Relaxed structures from a DFT study of an N vacancy near the interface of Si3N4 on the polar faces of GaN

They can include metastable forms and reference structures, such as a clean host or a free molecule. Learned potentials proposed many of the starting structures, and made any amorphous part.

A periodic cell (Ga150H42N291Si100, charge -1), relaxed in HSE06:
583
Lattice="11.0371 11.4701 0 -11.9201 11.4701 0 -0.2932 -0.2245 23.9293" pbc="T T T"
H -4.193 10.273 0.02
N -1.734 12.664 0.425
N -1.269 1.235 0.508
N -0.366 18.057 0.535
N 0.009 6.578 0.6
N -2.285 4.402 0.714
N -2.701 15.838 0.675
N 5.668 16.417 0.745
N 2.187 8.841 0.84
N -0.924 9.6 0.8
N -7.149 11.065 0.782
N -4.906 13.416 0.82
N 3.435 14.128 0.791
N 0.351 14.998 0.819
N -5.757 16.427 0.764
N 1.756 20.301 0.847
N -1.323 21.081 0.805
N 0.783 3.54 0.883
N 3.078 5.754 0.892
N -3.172 7.332 0.939
N -6.196 8.056 0.902
N 5.308 8.058 0.914
N 4.407 11.161 0.933
N -10.201 11.885 0.882
N 1.271 11.881 0.905
N 6.628 13.469 0.881
N -8.053 14.164 0.856
N 2.634 17.217 0.877
N -3.568 18.795 0.909
N -4.039 10.382 1.009
N 7.521 10.372 0.965
Ga -3.152 13.935 1.237
Ga -2.22 10.948 1.317
Ga 9.29 10.944 1.342
Ga 8.348 13.978 1.312
Ga -1.745 19.288 1.344
Ga 0.445 1.661 1.413
Ga 4.779 6.271 1.401
Ga 1.808 7.026 1.351
Ga -1.343 7.815 1.379
Ga 3.962 9.376 1.42
Ga 0.875 10.152 1.389
Ga -5.364 11.721 1.449
Ga 6.184 11.733 1.431
Ga -0.016 13.119 1.36
Ga -6.201 14.63 1.419
Ga 5.263 14.603 1.421
Ga 2.181 15.502 1.426
Ga -0.932 16.308 1.404
Ga 4.322 17.71 1.419
Ga 1.367 18.472 1.375
Ga 0.437 21.631 1.406
Ga 2.609 4.07 1.486
Ga -0.516 4.85 1.459
Ga -3.648 5.536 1.459
Ga 7.033 8.614 1.517
Ga -7.538 9.317 1.503
Ga 2.985 12.319 1.47
Ga -8.513 12.354 1.472
Ga -4.041 17.004 1.452
Ga -4.465 8.598 1.564
N -2.641 2.502 3.318
N -1.368 7.831 3.332
N -2.247 10.924 3.299
N 9.261 10.928 3.322
N -0.08 13.201 3.341
N -3.108 13.961 3.265
N -0.934 16.286 3.328
N -1.791 19.3 3.31
N 0.384 1.728 3.377
N 2.588 3.988 3.426
N -0.497 4.818 3.373
N -3.6 5.534 3.383
N 4.836 6.303 3.384
N 1.705 7.077 3.35
N 7.037 8.605 3.44
N -7.553 9.352 3.42
N 3.93 9.354 3.402
N 0.824 10.103 3.372
N -5.371 11.652 3.404
N 6.155 11.66 3.425
N -8.423 12.406 3.421
N 3.046 12.415 3.435
N -6.249 14.72 3.378
N 5.222 14.718 3.382
N 2.146 15.452 3.385
N -4.023 17.006 3.373
N 4.386 17.775 3.389
N 1.267 18.545 3.357
N 0.399 21.579 3.38
N -4.466 8.601 3.468
Ga 0.823 3.501 4.02
Ga -2.255 4.265 4.007
Ga 3.045 5.804 3.972
Ga -0.031 6.595 4.021
Ga -3.122 7.319 4.02
Ga 5.249 8.086 4.024
Ga 2.157 8.855 4.003
Ga -0.933 9.635 3.977
Ga -4.007 10.415 4.006
Ga 7.487 10.413 4.009
Ga 4.383 11.144 4.016
Ga -10.213 11.905 4.005
Ga 1.257 11.906 3.971
Ga -1.817 12.695 3.988
Ga 9.675 12.693 4.021
Ga -4.891 13.455 3.953
Ga 6.595 13.453 3.958
Ga -8 14.196 4.038
Ga 3.47 14.188 4.033
Ga 0.38 14.964 3.984
Ga -2.692 15.724 3.973
Ga -5.801 16.495 4.016
Ga 5.667 16.482 4.026
Ga 2.594 17.253 3.97
Ga -0.48 18.053 4.012
Ga -3.554 18.797 4.005
Ga 1.698 20.315 4.029
Ga -1.366 21.099 3.985
Ga -6.237 8.069 4.061
Ga -7.115 11.145 4.063
N 3.033 5.8 5.945
N -0.949 9.641 5.938
N -4.908 13.452 5.93
N 6.578 13.457 5.941
N 0.372 14.979 5.945
N -2.7 15.741 5.929
N 2.582 17.268 5.942
N -1.379 21.107 5.948
N -1.372 1.216 5.983
N 0.819 3.505 5.974
N -2.257 4.274 5.955
N -0.059 6.577 5.968
N -3.134 7.337 5.961
N -6.248 8.09 5.995
N 5.244 8.089 5.976
N -9.342 8.867 5.977
N 2.141 8.869 5.965
N -4.021 10.408 5.959
N 7.473 10.403 5.969
N -7.129 11.152 6.006
N 4.36 11.156 5.985
N -10.221 11.919 5.978
N 1.249 11.922 5.956
N -1.827 12.689 5.954
N -8.009 14.207 5.989
N 3.466 14.213 5.985
N -5.795 16.498 5.962
N 5.678 16.498 5.968
N -0.503 18.046 5.961
N -3.567 18.808 5.953
Ga 0.391 1.726 6.637
Ga -2.709 2.486 6.593
Ga 2.588 4.025 6.603
Ga -0.49 4.787 6.598
Ga -3.592 5.549 6.568
Ga 4.793 6.302 6.589
Ga 1.723 7.082 6.582
Ga -1.371 7.872 6.595
Ga -4.471 8.62 6.573
Ga 7.011 8.618 6.572
Ga -7.581 9.365 6.613
Ga 3.911 9.369 6.586
Ga -10.663 10.143 6.629
Ga 0.816 10.145 6.601
Ga -2.259 10.907 6.603
Ga 9.226 10.901 6.621
Ga -5.354 11.675 6.596
Ga 6.129 11.671 6.586
Ga -8.465 12.432 6.628
Ga 3.016 12.423 6.596
Ga -0.057 13.197 6.605
Ga -3.154 13.961 6.579
Ga -6.238 14.714 6.592
Ga 5.238 14.705 6.588
Ga 2.138 15.487 6.592
Ga -0.937 16.254 6.584
Ga -4.031 17.022 6.561
Ga 4.342 17.763 6.593
Ga 1.272 18.548 6.59
Ga -1.814 19.34 6.603
N -2.72 2.494 8.548
N -0.487 4.79 8.55
N -3.602 5.565 8.504
N -6.699 6.291 8.541
N 4.785 6.293 8.543
N 1.714 7.082 8.525
N -1.377 7.903 8.544
N -4.487 8.628 8.518
N 6.994 8.629 8.522
N 3.898 9.359 8.534
N -3.171 13.976 8.534
N -6.257 14.714 8.547
N 5.224 14.705 8.542
N -0.939 16.27 8.539
N -4.049 17.045 8.503
N 1.263 18.563 8.536
N 0.39 1.728 8.611
N 2.578 4.022 8.564
N -7.596 9.359 8.553
N -10.667 10.149 8.603
N 0.809 10.149 8.576
N -2.274 10.914 8.564
N 9.215 10.907 8.585
N -5.378 11.668 8.559
N 6.109 11.664 8.559
N -8.477 12.44 8.585
N 3.005 12.435 8.559
N -0.064 13.206 8.58
N 2.127 15.492 8.551
N -1.82 19.376 8.557
Ga -2.275 4.299 9.124
Ga -5.357 5.017 9.14
Ga -0.057 6.605 9.13
Ga -3.148 7.356 9.116
Ga -6.252 8.086 9.128
Ga 5.232 8.085 9.138
Ga -2.726 15.781 9.122
Ga -0.508 18.078 9.145
Ga -3.595 18.832 9.13
Ga -1.393 1.226 9.2
Ga 0.835 3.517 9.244
Ga 3.013 5.805 9.199
Ga -9.353 8.86 9.227
Ga 2.137 8.858 9.181
Ga -4.043 10.4 9.18
Ga 7.439 10.397 9.19
Ga -7.164 11.143 9.174
Ga 4.32 11.141 9.162
Ga 1.26 11.921 9.245
Ga -1.844 12.705 9.178
Ga 6.548 13.446 9.185
Ga -4.936 13.453 9.184
Ga -8.026 14.226 9.218
Ga 3.449 14.219 9.194
Ga 0.378 14.992 9.223
Ga -5.8 16.496 9.161
Ga 2.559 17.274 9.184
Ga -0.942 9.68 9.265
Ga -10.215 11.913 9.289
Ga -1.379 21.147 9.293
N -2.287 4.337 11.047
N -0.076 6.641 11.049
N -3.147 7.378 11.032
N -2.747 15.835 11.048
N -1.42 1.244 11.143
N -5.352 4.989 11.088
N 2.997 5.811 11.15
N -6.251 8.06 11.064
N 5.237 8.054 11.079
N 2.141 8.83 11.126
N -4.071 10.398 11.149
N -7.216 11.097 11.11
N 4.274 11.098 11.106
N -1.883 12.732 11.119
N -5.798 16.467 11.118
N 2.54 17.288 11.128
N -0.529 18.124 11.07
N -3.597 18.868 11.05
N 0.823 3.534 11.241
N -9.354 8.841 11.191
N 7.422 10.4 11.167
N 1.26 11.92 11.222
N -4.949 13.438 11.151
N 6.541 13.434 11.16
N -8.038 14.236 11.177
N 3.438 14.237 11.153
N 0.359 15.018 11.218
N -0.951 9.749 11.293
N -10.21 11.901 11.275
N -1.378 21.216 11.334
Ga -0.527 4.872 11.643
Ga -0.987 16.354 11.649
Ga -2.712 2.564 11.695
Ga -3.619 5.616 11.692
Ga -6.697 6.263 11.664
Ga 4.784 6.268 11.727
Ga -1.401 7.903 11.73
Ga -4.496 8.588 11.689
Ga 6.976 8.601 11.73
Ga -7.566 9.288 11.744
Ga 3.911 9.287 11.731
Ga -5.461 11.633 11.714
Ga 6.027 11.627 11.723
Ga -3.173 14.056 11.681
Ga 5.209 14.696 11.748
Ga -4.074 17.118 11.723
Ga 1.659 7.067 11.795
Ga -2.378 11.018 11.847
Ga 3.033 12.438 11.834
Ga -0.109 13.196 11.811
Ga -6.268 14.699 11.779
Ga 1.209 18.529 11.823
Ga -1.861 19.38 11.764
Ga 0.346 1.72 11.854
Ga 2.594 4.065 11.931
Ga 0.917 10.112 11.917
Ga 9.118 11.005 11.869
Ga -8.437 12.442 11.855
Ga 2.138 15.533 11.882
Ga -10.569 10.114 12.023
H 0.219 1.519 13.399
H 3.315 12.597 13.416
H -0.279 13.034 13.354
N -2.509 2.941 13.546
N -5.869 11.472 13.542
H -8.164 12.611 13.455
N -3.073 14.48 13.53
N -0.687 5.192 13.575
N -3.419 5.737 13.604
N -6.492 6.117 13.551
N 4.992 6.128 13.631
N -1.515 7.79 13.629
N -4.527 8.259 13.573
N 6.939 8.341 13.638
N 5.677 11.479 13.567
N -1.185 16.706 13.58
N -3.89 17.304 13.645
N 1.369 7.161 13.713
N -7.467 8.686 13.741
N 4.025 8.709 13.724
N 0.906 18.617 13.747
N -1.982 19.33 13.676
N 2.933 4.29 13.815
N 1.542 9.862 13.795
N 2.457 15.787 13.756
N -2.971 11.521 13.887
N -6.38 14.611 13.867
N 5.116 14.627 13.852
H -0.026 4.526 14.001
N -9.965 9.827 14.003
N 8.584 11.469 13.965
H -0.516 16.048 14.004
Si -2.323 4.564 14.066
Si -3.12 7.376 14.119
H -7.256 9.619 14.125
H 4.23 9.645 14.1
H -5.407 14.841 14.095
H 6.079 14.913 14.062
Si -2.833 16.091 14.075
Si -6.024 7.614 14.169
Si 5.451 7.646 14.235
Si -3.581 18.935 14.209
Si -0.229 6.824 14.255
Si 4.057 16.155 14.3
Si -0.716 18.334 14.277
Si 2.335 8.388 14.442
H -2.197 11.059 14.449
H -0.041 14.202 14.4
Si -7.384 16.132 14.37
H 0.444 2.647 14.49
H 9.318 10.968 14.512
Si 1.896 19.817 14.494
Si -4.565 11.195 14.607
Si -6.389 12.8 14.564
Si 5.184 12.836 14.554
Si 6.961 11.182 14.66
Si -3.165 13.224 14.667
Si 8.415 13.19 14.716
Si 0.782 10.672 15.016
N 0.074 14.914 15.125
N 0.541 3.409 15.162
Si 1.703 15.408 15.233
Si 2.158 3.923 15.284
Si -10.638 10.591 15.31
N -4.728 12.855 15.274
N 6.826 12.871 15.278
N 1.046 12.332 15.368
N -0.917 10.762 15.457
N -10.454 12.267 15.576
N -2.271 4.337 15.737
N -2.766 15.846 15.739
N -1.3 22.118 15.745
N -3.079 7.759 15.825
N -1.883 13.371 15.828
N 2.917 14.243 15.768
N -1.39 1.858 15.943
N -5.836 7.643 15.879
N 5.629 7.703 15.949
N -4.917 10.157 15.899
N -7.313 11.917 15.9
N 4.226 12.035 15.885
N -8.589 14.205 15.866
N -3.531 19.357 15.945
N -0.385 6.756 16.005
N 6.609 10.261 16.047
N 4.196 16.377 16.014
N -0.873 18.268 16.031
N 2.732 8.09 16.123
Si -0.589 12.342 16.139
Si -1.359 14.971 16.132
N -7.233 16.286 16.104
Si -0.863 3.486 16.191
Si 2.546 12.677 16.158
N 2.315 19.501 16.181
H -2.466 5.117 16.344
Si -8.934 12.644 16.305
Si -0.152 0.802 16.351
N 1.937 5.264 16.418
Si -4.476 8.559 16.407
H -2.927 16.622 16.366
N 1.493 16.696 16.42
N 1.126 9.994 16.547
Si 6.951 8.632 16.565
Si -1.704 7.537 16.819
H 6.199 13.749 16.799
Si 4.138 14.866 16.822
Si -7.14 7.906 16.892
Si 4.26 7.966 16.912
Si -6.243 10.841 16.897
Si 5.208 10.937 16.924
Si -2.165 19.043 16.939
N -10.251 10.008 16.952
Si -7.412 14.797 16.997
Si -0.468 10.223 17.074
H -5.549 13.496 17.058
Si 0.036 17.207 17.136
Si 3.428 5.391 17.21
Si 0.517 5.806 17.214
Si 2.984 16.828 17.221
Si 2.419 9.431 17.412
N 4.175 9.659 17.356
Si -0.865 21.66 17.358
N -7.268 9.556 17.517
N 5.493 14.105 17.459
N -0.4 4.215 17.642
Si -9.001 9.144 17.611
N -0.878 15.671 17.586
N -1.302 8.942 17.706
N -6.264 13.799 17.725
H -4.592 6.036 17.802
N -0.625 11.806 17.819
N 2.111 12.755 17.807
N -9.352 12.816 17.953
H -5.127 17.561 17.974
N -1.705 20.394 17.989
N -0.252 0.287 18.088
N -2.007 6.45 18.093
N 3.999 6.696 18.115
N -4.427 8.74 18.123
N -5.117 11.557 18.14
H 1.333 12.168 18.086
N -2.53 17.863 18.112
N 3.615 18.136 18.1
N 3.479 3.997 18.223
N 3.16 15.379 18.161
N 6.88 8.833 18.306
N 6.098 11.651 18.387
H -9.844 12.057 18.396
H -3.075 13.541 18.513
N 0.192 18.183 18.564
N 0.675 6.853 18.677
Si -3.479 6.016 18.768
Si -4.136 10.343 18.837
Si 5.535 13.21 18.922
Si 2.411 14.033 18.884
Si -3.988 17.481 18.901
Si -9.255 14.185 18.971
Si -1.849 15.303 19.042
Si -1.388 3.897 19.08
Si 7.074 10.377 19.085
Si -6.028 12.703 19.14
N -2.24 13.625 19.089
N -1.831 2.218 19.252
N -9.37 8.808 19.349
Si -1.501 12.084 19.346
Si -1.291 17.856 19.341
N -3.062 4.487 19.381
Si -0.854 6.557 19.411
Si -1.389 9.286 19.4
N -2.525 10.658 19.384
N -3.53 15.89 19.384
Si -1.121 0.682 19.552
H 8.265 13.716 19.637
Si -4.977 8.105 19.696
Si 1.926 10.061 19.661
Si -1.78 20.675 19.702
Si 4.262 6.106 19.803
N 0.096 9.945 19.84
N 8.895 10.623 19.786
N 3.853 13.391 19.768
Si 3.845 17.724 19.821
Si 1.175 18.694 19.942
N 1.283 2.959 20.001
Si 6.429 8.147 19.98
N -6.949 11.36 19.95
N 1.189 14.434 20.033
N -0.878 16.326 20.046
N -0.505 4.997 20.084
N 3.8 10.448 20.064
N -8.097 13.724 20.13
N -6.455 16.262 20.148
N -3.972 6.839 20.227
N 4.979 16.332 20.176
N 2.155 17.291 20.246
Si 1.601 7.111 20.252
N -1.583 7.849 20.289
N -6.574 7.892 20.267
N -4.833 9.73 20.295
N 6.154 14.053 20.283
N -1.875 19.111 20.294
N 2.547 5.668 20.364
N 4.883 7.627 20.41
N 2.361 8.55 20.4
N 1.723 11.757 20.396
N -5.489 13.858 20.37
Si -4.779 15.428 20.444
N -4.357 18.381 20.354
Si -4.343 4.22 20.463
N -9.771 11.742 20.526
N 6.655 9.749 20.619
Si -9.742 10.017 20.602
Si 0.818 16.05 20.604
N -0.456 21.319 20.622
Si 1.12 4.57 20.672
H -0.056 10.462 20.702
Si 4.559 14.708 20.714
Si -6.686 9.713 20.802
Si 3.376 11.885 20.759
Si -8.14 12.162 20.81
Si -6.985 14.753 20.778
Si 3.902 8.999 21.022
Si 0.753 12.957 21.04
Si 1.159 1.556 21.102
N -0.894 12.354 21.07
H -0.8 22.131 21.148
N -0.444 0.89 21.24
Si -2.771 7.386 21.451
Si 8.054 10.173 21.507
Si -3.047 18.784 21.472
N 0.34 18.775 21.584
H -0.221 19.625 21.562
N 0.563 7.237 21.701
H 0.246 8.196 21.675
N -8.321 9.844 21.683
Si -4.205 10.072 21.896
N -3.518 11.713 22.118
N -4.146 4.337 22.205
N 8.084 11.78 22.156
N -4.516 15.699 22.174
N -3.228 20.286 22.236
N -3.296 8.717 22.328
N 4.072 14.942 22.327
N 0.414 16.212 22.306
N 0.734 4.781 22.37
N -1.985 6.004 22.378
N -5.931 10.128 22.389
N 3.676 12.237 22.381
H -4.316 12.283 22.412
N -7.354 15.044 22.428
N -2.289 17.41 22.352
H -6.16 6.016 22.541
H 5.542 6.057 22.537
N -7.836 12.372 22.482
Si -2.065 12.671 22.457
N -1.757 14.443 22.505
Si -1.606 1.288 22.608
N 1.703 2.28 22.574
N -1.351 3.032 22.574
N 4.048 9.322 22.636
N 1.242 13.634 22.552
Si -0.251 6.154 22.734
H 7.192 11.948 22.653
Si -0.521 17.622 22.652
Si -2.905 15.796 22.83
Si -2.535 4.385 22.877
Si -6.09 16.143 22.946
Si 5.281 16.121 22.93
Si -7.405 10.797 22.964
Si 3.013 13.678 23.006
Si -0.016 14.736 23.026
Si 0.394 3.319 23.098
Si 4.678 10.836 23.1
Si -8.465 13.844 23.068
H -1.286 9.355 23.712
H -1.722 20.829 23.714
H -6.452 7.888 23.814
H 4.92 8.013 23.826
H 2.04 8.671 23.756
H -3.907 18.661 23.827
H 1.516 20.076 23.757
H -3.505 7.261 23.858
H 7.016 10.181 23.891
